{"compound": "W2IrCo5", "space_group": "Amm2", "method": "MACE-MPA-0 (machine-learned potential)", "volume [Å³ per atom]": 12.2}
{"compound": "monoclinic Al1 Ga1 N3 Y1", "space_group": "Cm, #8", "system": "under uniaxial strain of +3% in the [100] direction", "method": "DFT-PBE", "volume [Å³ per atom]": 13.2}